First-principles data

PBEsol predicts that Ti4TaV3Mn2 (Amm2) has an average distance between Ta and its 14 nearest neighbours of 2.835 Å.

PBEsol predicts that PdNiAuIn (Pmmm) ((001) biaxial strain, ε = -2%) has a density of states within about 0.2 eV of the Fermi energy of 0.280 states/eV per atom, an E(ε) − E(0) of 9.280 meV per atom and a half-trace of the in-plane stress tensor (compression negative) of -5.084 GPa.

TASK gives Rb2FCl (R-3m) a theoretical energy gap of 8.41 eV.

BEEF-vdW predicts that SnFe3Ge2 (P6/mmm) (-1.5% axial strain along [11-20] at fixed cross-section) has a density of states within about 0.2 eV of the Fermi energy of 0.921 states/eV per atom, a spin polarization near the Fermi level of -20.85 % and a highest spin magnetic moment among all atomic sites of 1.715 μB.

PBEsol predicts that AuCu4In (P3m1) has a volume per atom of 14.4 Å³ per atom.

HSE06 gives TiAl2Si (I4/mmm) a density of states within about 0.2 eV of the Fermi energy of 0.338 states/eV per atom, a mean Fermi velocity ⟨vF⟩ of 4.645 10⁵ m/s, a GH of 96.11 GPa, a modulus of elasticity (Hill average) of 230.4 GPa, a C11 of 245.1 GPa and a C12 of 107.8 GPa.

HSE06 predicts that Co2NiAl3 (P4/mmm) has a lowest ω_opt(Γ) (< 0 if imaginary) of 152.8 cm⁻¹.

OFR2 gives TaTi2Ru3 (P4/mmm) a theoretical energy gap of 0.00 eV.